First-principles data

Formula & Space group & Method & γ (most stable face and termination, N-rich limit) [J/m2] & Work function Φ for the most stable facet and termination at the N-rich limit [eV] \\
\hline
ZnHf$_{4}$N$_{2}$ & Cmcm & r2SCAN meta-GGA & 1.87 & 3.73 \\
Hf$_{3}$ScN$_{2}$ & P$\bar{3}$m1 & r2SCAN meta-GGA & 1.93 & 4.31 \\